the first intermediate in the aqueous cleavage of the Si-O bond of Si(C6H5)(OH)2-OSiH3 (a cluster model of a low-k film or a silane's monolayer) by HF with H3O⁺ (3 further explicit waters, etchant at 1 mol/L, its parts already together, associative path; at this point: adduct) was studied in B3LYP-D4/C-PCM, where its Si-O distance (bond to the leaving group) equals 1.649 Å, its Si-F distance (new bond) equals 1.706 Å and its angle between the new bond and the bond to the leaving group equals 94 degrees. the second transition state in the aqueous cleavage of the Si-O bond of SiF2-O in the ring SiF2O(SiH2O) (a cluster model of strained SiO2) by HF with H3O⁺ (3 further explicit waters, etchant at 1 mol/L, its parts already together, associative path; at this point: Si-O breaks and H transfer) was studied in B3LYP-D4/C-PCM, where its Si-O distance (bond to the leaving group) equals 2.048 Å and its magnitude of the imaginary frequency equals 244 cm-1. Within B3LYP-D4/C-PCM, the intermediate in the aqueous cleavage of the Si-O bond of Si(OH)3-OGe(OH)3 (a cluster model of SiGe's oxide) by HO2⁻ (keeping its O-O bond) (3 further explicit waters, etchant at 1 mol/L, associative path; at this point: adduct) is found to have a Si-O distance (bond to the leaving group) of 1.678 Å. the ligand redistribution SiH(OCH3)3(g) + SiH4(g) → SiH2(OCH3)2(g) + SiH3OCH3(g) was studied in ωB97X-D3(BJ), where its Si-O distance (reacting bond in the first reactant) equals 1.63 Å, its Si-O Mayer bond order (reacting bond in the first reactant) equals 1.19, its Hirshfeld charge on the Si in the first reactant equals 0.50 e, its Si-H distance (reacting bond in the second reactant) equals 1.48 Å, its Si-H Mayer bond order (reacting bond in the second reactant) equals 0.96 and its Hirshfeld charge on the Si in the second reactant equals 0.29 e. the first transition state in the aqueous cleavage of the Si-O bond of SiF3-OSi(OH)3 (a cluster model of SiO2) by HF (4 further explicit waters, etchant at 1 mol/L, associative path; at this point: Si-F forms and H transfer) was studied in B3LYP-D4/C-PCM, where its Si-O distance (bond to the leaving group) equals 1.577 Å, its magnitude of the imaginary frequency equals 86 cm-1, its Si-F distance (forming bond) equals 2.580 Å and its angle between the forming bond and the bond to the leaving group equals 80 degrees. Within B3LYP-D4/C-PCM, the second transition state in the aqueous cleavage of the Si-O bond of Si(OH)3-OGa(OH)2(H2O) (a cluster model of a silicate of Ga) by water (helped by H3PO4) (3 further explicit waters, etchant at 1 mol/L, associative path; at this point: Si-O breaks) is found to have a Si-O distance (bond to the leaving group) of 2.318 Å and a magnitude of the imaginary frequency of 144 cm-1. TS1 of the acid hydrolysis, with H3O⁺ in aqueous solution, of the Si-O bond linking Si(OH)2F and OSi(OH)3 in a SiO2 cluster model (1 further explicit water, etchant at 1 mol/L, associative path; at this point: Si-O forms) was studied in B3LYP-D4/C-PCM, where its Si-O distance (bond to the leaving group) equals 1.624 Å, its magnitude of the imaginary frequency equals 111 cm-1, its Si-O distance (forming bond) equals 2.224 Å and its angle between the forming bond and the bond to the leaving group equals 83 degrees. Within ωB97X-D3(BJ), the transition state of the gas-phase reaction Hf(CH3O)3Cp + Si(OH)3(Si(OH)3) → Hf(Si(OH)3)(CH3O)2Cp + Si(OH)3(OCH3) (singlet path, step 1 of 2; second reactant: a molecular model of an oxygen vacancy, which is an Si-Si bond; surface modeled: silica) (remark: another of the model's groups binds in the highest saddle, which may lie too low) is found to have a Si-O distance (bond that the reaction forms) of 1.69 Å and a Si-O Mayer bond order (bond that the reaction forms) of 0.90. the second intermediate along the pathway by which H3PO4 breaks the Si–O bond of Si(OH)2F-OSi(OH)3 (a cluster representing SiO2) in water (1 further explicit water, etchant at 1 mol/L, associative path; at this point: adduct) was studied in B3LYP-D4/C-PCM, where its Si-O distance (bond to the leaving group) equals 1.953 Å. the Si(OSiH3)(OH)F-OSiH3 cluster model of SiO2 at the first transition state of silicon–oxygen bond scission by H2F3⁻ in water (3 further explicit waters, etchant at 1 mol/L, associative path; at this point: Si-F forms) was studied in B3LYP-D4/C-PCM, where its Si-O distance (bond to the leaving group) equals 1.622 Å, its magnitude of the imaginary frequency equals 143 cm-1, its Si-F distance (forming bond) equals 2.225 Å and its angle between the forming bond and the bond to the leaving group equals 82 degrees. Within B3LYP-D4/C-PCM, the second transition state in the aqueous cleavage of the Si-O bond of Si(OH)3-OAs(OH)2 (a cluster model of arsenic-doped oxide) by HF with HCl (3 further explicit waters, etchant at 1 mol/L, its parts already together, associative path; at this point: H transfer) is found to have a Si-O distance (bond to the leaving group) of 1.704 Å and a magnitude of the imaginary frequency of 460 cm-1. the first transition structure for hydrolytic scission of the Si-O bond of Si(OH)2F-OSi(OH)3, a molecular model of SiO2, in water (4 further explicit waters, in pure water, associative path; at this point: Si-O forms) was studied in B3LYP-D4/C-PCM, where its Si-O distance (bond to the leaving group) equals 1.619 Å, its magnitude of the imaginary frequency equals 162 cm-1, its Si-O distance (forming bond) equals 2.266 Å and its angle between the forming bond and the bond to the leaving group equals 86 degrees. Within B3LYP-D4/C-PCM, the first intermediate in the aqueous cleavage of the Si-O bond of SiF3-OSn(OH)3 (a cluster model of a silicate of Sn) by F⁻ (3 further explicit waters, etchant at 1 mol/L, associative path; at this point: adduct) is found to have a Si-O distance (bond to the leaving group) of 1.617 Å. the first intermediate in the aqueous cleavage of the Si-O bond of Si(OH)F2-OSi(OH)3 (a cluster model of SiO2) by HF with HCl (3 further explicit waters, etchant at 1 mol/L, its parts already together, associative path; at this point: adduct) was studied in B3LYP-D4/C-PCM, where its Si-O distance (bond to the leaving group) equals 1.651 Å. Within B3LYP-D4/C-PCM, the second transition state in the aqueous cleavage of the Si-O bond of Si(OH)3-OH by OH⁻ (4 further explicit waters, etchant at 1 mol/L, associative path; at this point: Si-O breaks) is found to have a Si-O distance (bond to the leaving group) of 2.367 Å and a magnitude of the imaginary frequency of 182 cm-1. the fourth transition state in the aqueous cleavage of the Si-O bond of SiF3-OHf(OH)3 (a cluster model of a silicate of Hf) by OH⁻ (3 further explicit waters, etchant at 1 mol/L, associative path; at this point: Si-O breaks) was studied in B3LYP-D4/C-PCM, where its Si-O distance (bond to the leaving group) equals 2.925 Å and its magnitude of the imaginary frequency equals 83 cm-1. the protolytic elimination of CH3OH from Si(OCH3)(OH)3 + H2O to form Si(OH)4 in the gas phase was studied in ωB97X-D3(BJ), where its Si-O distance (new bond in the first product) equals 1.64 Å, its Si-O Mayer bond order (new bond in the first product) equals 1.25, its Hirshfeld charge on the Si in the first product equals 0.57 e, its H-O distance (new bond in the second product) equals 0.96 Å and its H-O Mayer bond order (new bond in the second product) equals 0.98.